Calculated properties

According to r2SCAN+rVV10, the etch step (*Ge)2(*SiH)GeH + H(g) → (*Ge)(*SiH)GeH2 + *Ge• (H• breaking the Ge-Ge back bond) on Si0.5Ge0.5(100)-(2×1), with one H on each dimer atom (surface unit cell of 1.22 nm²) (remark: one random arrangement of the alloy) has a zero-point correction to ΔEr, infinitely separated reactants to product of 0.19 eV.
At the r2SCAN meta-GGA level, an O atom (bonded to 1 In, 1 Ga and 2 Zn; 3.26 Å from the defect) at an O vacancy (charge 0; the missing O was bonded to 1 In, 1 Ga and 2 Zn; nearest metals Ga at 1.7 Å, Zn at 1.7 Å, Zn at 1.9 Å, In at 2.8 Å and Ga at 3.5 Å) in amorphous phase of In-Ga-Zn-O with 1:3:6 cation stoichiometry (remark: such values missed their lab check; a learned potential made the glass) shows a nuclear quadrupole coupling constant C_Q of ¹⁷O of -2.29 MHz and an asymmetry parameter of the nuclear quadrupole interaction of 0.40.